palladium monosilicide (space group #62), one excess Cl atom, occupying a Si site after displacing its Si atom
functional: r2SCAN
distance from the Cl defect atom to the nearest Si site of the perfect lattice: 0.35 angstrom